Computed values

ωB97M-V//ωB97X-D3(BJ) predicts that the gas-phase dissociative ionization e⁻ + S(OH)(OtBu) → S(OH) + OtBu⁺ (rearranged) + 2 e⁻ (remark: not checked against measurements) has a 0 K thermochemical threshold energy of 8.66 eV.